With r2SCAN+rVV10, we obtain for the chromium dioxide (101)/Mg4Ta2O9(0001) interface a shortest film–substrate distance of 2.00 angstrom and an interface dipole of 0.404 eV. With r2SCAN+rVV10 with HSE06 band edges, we obtain for niobium diboride (10-11)/palladium diselenide (001) (remark: this method failed a lab check: a barrier's change between two metals on one substrate) a φ_Bp of 0.224 eV.